Computed values

DFT-r2SCAN run on CuAl2-type NiTa2 (space group I4/mcm), (310) slab, without spin polarization finished: surface energy per unit area = 3.0 J/m2
DFT-r2SCAN run on Fe3ZrSi2 (space group P6/mmm), (21-30) slab finished: surface energy per unit area = 2.5 J/m2
DFT-r2SCAN run on HfSc3Si8 (space group Pmm2), (110) slab finished: surface energy per unit area = 1.4 J/m2
DFT-r2SCAN run on Lu2ZrO5 (space group C2/c), (11-2) surface finished: surface energy per unit area = 1.2 J/m2
DFT-r2SCAN run on DyCd (space group Pm-3m), (111) surface finished: surface energy per unit area = 1.2 J/m2
r2SCAN+rVV10 run on WTa4 (space group I4/m), (301) slab finished: surface energy per unit area = 3.3 J/m2
DFT-r2SCAN run on V2Cr2MgS8 (space group Imm2), (001) slab finished: surface energy per unit area = 0.3 J/m2
r2SCAN+rVV10 run on Zr2Si (space group I4/mcm), (110) slab finished: surface energy per unit area = 2.5 J/m2
DFT-r2SCAN run on Mo5SiB2 (space group I4/mcm), (211) slab finished: surface energy per unit area = 3.0 J/m2
DFT-r2SCAN run on BiBa3O (space group Pm-3m), (100) slab finished: surface energy per unit area = 0.3 J/m2
DFT-r2SCAN run on Rh4GdB4 (space group P4_2/nmc), (110) slab finished: surface energy per unit area = 1.9 J/m2
r2SCAN+rVV10 run on NbSe5 (space group Cmcm), (010) surface finished: surface energy per unit area = 0.1 J/m2
DFT-r2SCAN run on stillwellite-type BaBPO5, (21-30) slab finished: surface energy per unit area = 0.7 J/m2
r2SCAN+rVV10 run on ordered Hg0.25Cd0.75S (space group P-43m), (210) slab finished: surface energy per unit area = 0.6 J/m2
DFT-r2SCAN run on Al4RhCeSi2 (space group P4/mmm), (100) slab finished: surface energy per unit area = 1.2 J/m2
DFT-r2SCAN run on Ir3Li (space group Imm2), (001) slab finished: surface energy per unit area = 2.3 J/m2
r2SCAN+rVV10 run on CdOHCl (space group P6_3mc), (10-10) slab finished: surface energy per unit area = 0.5 J/m2
DFT-r2SCAN run on NaYSe2O6 (space group Pna2_1), (110) slab finished: surface energy per unit area = 0.3 J/m2
DFT-r2SCAN run on Bi8S3 (space group R-3m), (01-18) surface finished: surface energy per unit area = 0.4 J/m2
r2SCAN+rVV10 run on CdAlSbTe (space group R3m), (01-15) surface (remark: may be polar) finished: surface energy per unit area = 0.7 J/m2
r2SCAN+rVV10 run on TiGeTe4 (space group Cmc2_1), (010) slab finished: surface energy per unit area = 0.2 J/m2
r2SCAN+rVV10 run on GaSbTe (space group Pnma), (101) surface finished: surface energy per unit area = 0.4 J/m2
r2SCAN+rVV10 run on CoAl6 (space group Cmcm), (100) surface, no spin finished: surface energy per unit area = 1.2 J/m2
DFT-r2SCAN run on alpha-PbO2-type TiO2, (110) slab finished: surface energy per unit area = 1.1 J/m2; vs experiment: TiO2 (rutile, P42/mnm): mean surface energy 2.2 J/m² (surface enthalpy)